Calculated properties

Formula & Symmetry & Functional & Result \\
\hline
NaIn₂GaF₆ (sodium indium gallium fluoride) & Fm3̄m, no. 225 & PBEsol & mean electronic relative permittivity 3.460; long-wavelength refractive index (mean over directions) 1.860; birefringence (extraordinary less ordinary index) 0.000 \\
TiPdGe & F-43m & PBEsol & bulk modulus 151 GPa \\
KBeAs (potassium beryllium arsenide) & P6̄m2, no. 187 & HSE06 & volume 22.7 Å³ per atom \\
NaAgSe (sodium silver selenide) & P6₃/mmc, no. 194 & PET-MAD-S 1.6 (machine-learned potential) & shear modulus (Hill average) 12.70 GPa; Young's modulus (Hill average) 33.89 GPa; elastic constant C11 83.71 GPa; elastic constant C12 57.06 GPa; elastic constant C13 17.32 GPa; elastic constant C33 28.00 GPa \\